Simulation summary

| formula | system | method | remark | result |
|---|---|---|---|---|
| one N atom replacing one O atom in a-InGaZnO4 cooled at a rate of 270 K ps⁻¹ | O site originally coordinated by two Zn (2.00, 2.00 Å), one In (2.09 Å) and one Ga (2.26 Å) | DFT-r2SCAN | a learned potential made the glass; not checked against measurements, and a related check on crystals missed; the RPA puts such levels lower in energy; one site in one model; includes a lasting rearrangement of the glass | (−/+) charge transition level below the CBM 0.28 eV |
| OH-terminated α-cristobalite SiO2(101), 4.9 single SiOH/nm² | reaction O-Hf(C5H5)(NMe2)2* + H2O → O-Hf(NMe2)2(OH)* + CpH (co-reactant's ligand exchange; following O-H* + HfCp(NMe2)3 → O-Hf(C5H5)(NMe2)2* + HNMe2; the grafted Hf is bonded to one O of the surface), periodic surface cell, 1.63 nm² | r2SCAN+rVV10 | - | zero-point correction to Ea from the adsorbed state -0.17 eV; ZPE correction to the apparent activation barrier, measured from the separated reactants -0.07 eV; change in the pre-reaction adsorption energy on including ZPE 0.11 eV; ΔE_ZPE of the overall reaction, from separated reactants to separated products -0.02 eV |